First-principles data

- Sr7Ru2O12 (Pbam): PBEsol ΔHf -2.30 eV/atom
- Sn2WO5 (P21/c): r2SCAN+rVV10 G 18 GPa, modulus of elasticity in tension 45 GPa